Calculated properties

[r²SCAN+rVV10] WMoO6 (P-6): incompressibility = 47 GPa